First-principles data

Calculations on ZrTiNi₂ [P2₁/m, #11] with r²SCAN yield an absorption of a small sphere in water (400 to 700 nm) of 12 μm²/μm³ and an absorption of a small sphere in water (700 to 1350 nm) of 4.5 μm²/μm³.
With r²SCAN, we obtain for Ag₂GaAl [C2/c, #15] an absorption of a small sphere in water (400 to 700 nm) of 8.7 μm²/μm³ and an absorption of a small sphere in water (700 to 1350 nm) of 3.0 μm²/μm³.